Computed values

| crystal | symmetry | case | theory | remark | result |
|---|---|---|---|---|---|
| chalcopyrite AgAlSe$_2$ | #122 | uniaxial strain ε = +0.5% along [001] | PBEsol | - | median energy of optical excitations 4.906 eV; total energy per atom referenced to zero strain 0.055 meV per atom; applied uniaxial stress (σ > 0 for tension) 0.151 GPa |
| CaF$_6$Se | #12 | - | r2SCAN | - | median energy of optical excitations 9.073 eV |
| PbTe | #194 | uniaxially strained by +2% along [0001], zero transverse strain | TASK | - | median energy of optical excitations 3.344 eV |
| BaBi$_2$O$_6$Sr | #8 | - | r2SCAN | doubtful: two programs disagree under PBEsol | median energy of optical excitations 3.397 eV |
| WSBr4 | P-1 | on the lattice of WSCl4 | r2SCAN+D3(BJ) | - | median energy of optical excitations 3.440 eV |
| MoO$_3$-II | - | shear strain of +4.5% between the [100] and [010] directions | rev-vdW-DF2 | - | median energy of optical excitations 5.176 eV; total energy per atom referenced to zero strain 5.274 meV per atom; τ 2.932 GPa |
| CdSe | I-43m | on the lattice of HgSe | PBEsol | - | median energy of optical excitations 4.084 eV |
| Xe | Im-3m | at 1 GPa | r2SCAN+D4 | - | median energy of optical excitations 10.60 eV |